formula, method, remark, log10 of the compensating charge per cm³
"GaAs:Be ([Be] = 10^18.3 cm⁻³, growth temperature 600 °C, anion share 0.5)", our DFT code (r2SCAN), an upper limit, 12
10^19.91 cm⁻³ Ga-doped Ge after growth at 760 °C in 10^−1 bar of hydrogen followed by an anneal at 300 °C, "HSE (25% exact exchange in Si, 33% in Ge) defect energies with mass action", an upper limit, 12
"MgTe incorporating 17% ZnTe and 10^15.6 nitrogen atoms per cm³, grown at 600 °C with anion share 0.7 under a hydrogen pressure of 10^0 bar and subsequently heat-treated at 600 °C", VASP (PBEsol), an upper limit, 12
WSe2–MoSe2 alloy (10% MoSe2) doped with Nb to 10^20.6 cm⁻³ and grown at 800 °C at anion share 0.6, VASP (PBEsol with hybrid band edges), an upper limit, 12